{"formula": "CH2As4", "sg": "Pm", "xc": "HSE06+D3(BJ)", "ΔEf [eV per atom]": 0.36}
{"formula": "PtIrSi", "sg": "P4/nmm", "xc": "MACE-MPA-0 (machine-learned potential)", "ΔEf [eV per atom]": -0.49}
{"formula": "GeSiCSn", "sg": "P-4m2", "xc": "DFT (LDA)", "remark": "doubtful: it includes the strain energy of another functional's geometry", "ΔEf [eV per atom]": 0.51}
{"formula": "LiSnSb", "sg": "P3m1", "xc": "hybrid DFT (HSE06)", "remark": "doubtful: it includes the strain energy of another functional's geometry", "ΔEf [eV per atom]": -0.21}
{"formula": "AlAsSiSe", "sg": "P3m1", "xc": "rev-vdW-DF2", "ΔEf [eV per atom]": -0.42}
{"formula": "Au2Cu3In", "sg": "P-6m2", "xc": "DFT (r2SCAN)", "ΔEf [eV per atom]": 0.13}
{"formula": "InAlGe2", "sg": "P4/mmm", "xc": "r²SCAN-L", "ΔEf [eV per atom]": 0.26}
{"formula": "Zr2MoCN", "sg": "C2", "xc": "DFT (r2SCAN)", "ΔEf [eV per atom]": -0.94}
{"formula": "Sr2BiF2", "sg": "I4/mmm", "xc": "SevenNet-0 (machine-learned potential)", "ΔEf [eV per atom]": -2.69}
{"formula": "Y2HfTiN2O4", "sg": "C2", "xc": "hybrid DFT (HSE06)", "ΔEf [eV per atom]": -2.94}
{"formula": "Cs2Sn2Br5I", "sg": "Amm2", "xc": "DFT (LDA)", "ΔEf [eV per atom]": -1.47}
{"formula": "La3FeGe", "sg": "P4mm", "xc": "DFT (r2SCAN)", "ΔEf [eV per atom]": -0.22}
{"formula": "WRh2Cu", "sg": "I4/mmm", "xc": "RPA@r²SCAN", "ΔEf [eV per atom]": -0.14}
{"formula": "BaCuZn2", "sg": "R-3m", "xc": "SCAN", "remark": "doubtful: it includes the strain energy of another functional's geometry", "ΔEf [eV per atom]": -0.19}
{"formula": "SnPtO4", "sg": "I41md", "xc": "DFT (LDA)", "ΔEf [eV per atom]": -1.44}
{"formula": "Mg4ZnSe5", "sg": "R-3m", "xc": "DFT (LDA)", "ΔEf [eV per atom]": -1.04}
{"formula": "ZrAl2Si", "sg": "I-4m2", "xc": "PBEsol+SOC", "ΔEf [eV per atom]": -0.51}
{"formula": "Sr2PtZn", "sg": "Amm2", "xc": "DFT (r2SCAN)", "ΔEf [eV per atom]": -0.64}
{"formula": "KRb3Tl2I6", "sg": "C2", "xc": "DFT (PBEsol)", "ΔEf [eV per atom]": -1.34}
{"formula": "AlNb2B6", "sg": "P6/mmm", "xc": "PET-OMat-S (machine-learned potential)", "ΔEf [eV per atom]": -0.43}
{"formula": "AlBiSe3", "sg": "C2/m", "xc": "rVV10", "ΔEf [eV per atom]": -0.43}
{"formula": "strontium arsenide (Sr3As2)", "sg": "P-3m1", "xc": "N12", "ΔEf [eV per atom]": -0.85, "measured": "Sr3As2 (phase not stated): formation enthalpy -147.3 kcal/mol (298 K)"}
{"formula": "In2H2I3Br", "sg": "Fmm2", "xc": "MS1", "ΔEf [eV per atom]": -0.28}
{"formula": "CaZnCN", "sg": "P4/nmm", "xc": "SCAN", "ΔEf [eV per atom]": -0.32}
{"formula": "CaLaNi", "sg": "I4mm", "xc": "rMS-RPBEl", "ΔEf [eV per atom]": -0.06}
{"formula": "Sn2Ge3C", "sg": "Imm2", "xc": "MS-PBEl", "ΔEf [eV per atom]": 0.44}
{"formula": "InZnGaAl2", "sg": "I4mm", "xc": "DFT (LDA)", "remark": "doubtful: it includes the strain energy of another functional's geometry", "ΔEf [eV per atom]": 0.05}
{"formula": "Sr2YBiO6", "sg": "C2/m", "xc": "hybrid DFT (HSE06)", "remark": "doubtful: it includes the strain energy of another functional's geometry", "ΔEf [eV per atom]": -2.51}
{"formula": "lutetium niobate (LuNbO4)", "sg": "Pban", "xc": "hybrid DFT (HSE06)", "ΔEf [eV per atom]": -3.25}
{"formula": "Zn5SSe4", "sg": "I-4", "xc": "PBEsol+D3(BJ)", "remark": "doubtful: it includes the strain energy of another functional's geometry", "ΔEf [eV per atom]": -0.64}
{"formula": "LaYCu2", "sg": "P4/mmm", "xc": "DFT (PBEsol)", "ΔEf [eV per atom]": -0.15}
{"formula": "Au2PdZn", "sg": "P4/mmm", "xc": "DFT (PBEsol)", "ΔEf [eV per atom]": -0.20}